compound & space group & functional & result \\
\hline
Sr4SnP & P4/mmm, tetragonal & r2SCAN & resistivity times mean free path, ρλ (along c) 32.79 10⁻¹⁶ Ω m² \\
VMg3Se4 & P-43m, cubic & mBEEF & density of states within about 0.2 eV of the Fermi level 0.803 states/eV per atom; spin polarisation near the Fermi level 100 %; largest spin moment on one atom 2.544 μB \\